Simulation summary

When a (001)-oriented Ag2CuAsS4 surface in #82 is calculated with r2SCAN+rVV10 (remark: may be polar), the surface energy σ is 1.0 J/m². We ran r2SCAN+rVV10 on CdAlBiTe in #160 (remark: with spin-orbit coupling) and found that its decomposition energy (negative if stable) is 31 meV atom⁻¹. When tin triphosphide (SnP3) in #166 is calculated with Eliashberg theory (on r2SCAN's linear response, with PBEsol's spin-orbit correction), the γ (r2SCAN, with SOC correction if any) is 2.72 mJ/(mol K²), the Tc (anisotropic Eliashberg, r2SCAN, any SOC correction included) is 0.2 K, the λep is 0.36, the superconducting Tc within the isotropic approximation to Eliashberg theory is 0.1 K, the r2SCAN London penetration depth λL in the clean limit, including any SOC correction is 63 nm and the coherence length ξ of the defect-free superconductor from r2SCAN, with any correction for spin-orbit interaction is 5990 nm. We ran r2SCAN on Sc5Ni2Al3 in #63 and found that its enthalpy of formation is -0.4 eV per atom. We ran r2SCAN on a (110)-oriented Y12Ni6Pb surface in #204 and found that its electron work function is 3.5 eV. We ran HSE06 on paraelectric lead bismuth niobate and found that its net magnetization is 0.0 μB/atom. We ran r2SCAN+rVV10 on the (101) surface of Cu9In11Se20 in I-4 and found that its surface energy σ is 0.4 J/m². When a (012)-oriented Sc2NiAs surface in #11 is calculated with r2SCAN+rVV10, the surface energy σ is 1.4 J/m². We ran HSE06 on Cu2HgSnTeS3 in Cm and found that its computed direct gap Eg^dir is 0.63 eV, its density is 5.89 g cm⁻³ and its decomposition energy (negative if stable) is 50 meV atom⁻¹. We ran r2SCAN+rVV10 on HfMoTc in Cmcm and found that its atomic volume is 17 Å³ per atom. We ran r2SCAN on the (011) surface of Sr5W3O14 in Aea2 and found that its surface energy σ is 1.0 J/m². We ran r2SCAN on Fe5Pt in #65 and found that its modulus of rigidity is 84 GPa and its modulus of elasticity in tension is 219 GPa. When TiTaRu2 in #225 is calculated with r2SCAN, the atomic volume is 15 Å³ per atom. When Cu2MgSiTe4 in #121 is calculated with HSE06 with spin-orbit coupling, the computed band-gap energy is 1.4 eV. When La4Zn2O in #139 is calculated with r2SCAN, the width of the hyperbolic energy window is 0.00 eV, the chroma is 6, the color coordinate L* is 82, the CIE a* is -5, the colour coordinate b* is 3 and the smallest eigenvalue of the plasma frequency tensor is 2.41 eV. When Pd2In3 in #164 is calculated with r2SCAN with the coupling to phonons, the γ (r2SCAN, with SOC correction if any) is 3.94 mJ/(mol K²). When CsCl-type ZrRu is calculated with r2SCAN, the modulus of rigidity is 89 GPa and the modulus of elasticity in tension is 231 GPa. We ran r2SCAN, from the optical spectrum on CaMgAl in #74 and found that its Drude plasma frequency is 5.26 eV. We ran DD-RSH-CAM with spin-orbit coupling on CuInAl4S8 in #160 and found that its computed band-gap energy is 2.5 eV. When Cd2GeTe4 in #82 is calculated with HSE06+D3, the enthalpy of formation is -0.3 eV per atom. When TiP-type zirconium monophosphide is calculated with r2SCAN, the minimum over directions of the phonon-limited resistivity ρ at 300 K (r2SCAN, with SOC correction if any) is 24.99 micro-ohm cm. When MgZnTe2 in #122 (temperature: 300) is calculated with r2SCAN+rVV10, the maximum directional lattice thermal conductivity at 300 K from the Boltzmann transport equation with r2SCAN is 11.84 W/m·K, the mean κ_lat at 300 K with no phonon–isotope scattering (r2SCAN phonon BTE) is 12.06 W/m·K, the four-phonon scattering fraction for heat-carrying modes at 300 K from the Boltzmann transport equation with r2SCAN is 19.7 %, the phonon mean free path at 50% cumulative lattice thermal conductivity at 300 K (BTE, r2SCAN) is 351.5 nm, the BTE-calculated LTC along the a axis at 300 K using r2SCAN is 11.63 W/m·K and the component of the lattice thermal conductivity tensor along b at 300 K (DFT-r2SCAN, BTE) is 11.63 W/m·K. When Cu2CdIn2Se5 in #8 (temperature: 300) is calculated with HSE06, the largest eigenvalue of the κl tensor at 300 K (HSE06 + BTE) is 5.02 W/m·K, the average isotopically pure lattice thermal conductivity at 300 K (BTE, HSE06) is 4.53 W/m·K, the HSE06-BTE ratio of four-phonon to total scattering for heat-conducting modes at T = 300 K is 19.9 %, the mean free path above which phonons carry half of the heat at 300 K (Boltzmann transport, HSE06) is 190.2 nm, the lattice thermal conductivity along the a axis at 300 K from the Boltzmann transport equation with HSE06 is 4.25 W/m·K and the lattice thermal conductivity along the b axis at 300 K from the Boltzmann transport equation with HSE06 is 5.02 W/m·K. When Ra2Ta5O9 in #123 is calculated with r2SCAN, the atomic volume is 14 Å³ per atom.